{"formula": "the reaction Ni(EtCp)* → Ni* + (EtCp)* on Al/Ni-terminated NiAl(110)", "xc": "harmonic transition-state theory on RPBE//rev-vdW-DF2", "200 °C forward rate constant, log10(k/s⁻¹)": -8.8, "300 °C forward rate constant, log10(k/s⁻¹)": -5.0, "400 °C forward rate constant, log10(k/s⁻¹)": -2.3, "log10 of the reverse rate constant in s⁻¹ at 300 °C, per site at unit coverages": 10.6}
{"formula": "non-crystalline InGaZnO4", "case": "Ga atom (bonded to 4 O; 3.09 Å from the defect) at interstitial H (charge +1; as a hydroxyl; nearest metals Zn at 2.3 Å, Ga at 2.4 Å, Zn at 2.8 Å, In at 3.0 Å and Ga at 3.1 Å)", "xc": "LAK on r2SCAN geometries", "remark": "such values missed their lab check; a learned potential made the glass; the structure isn't a minimum in HSE06; includes a lasting rearrangement of the glass", "gallium-71 quadrupolar coupling C_Q [MHz]": -5.5}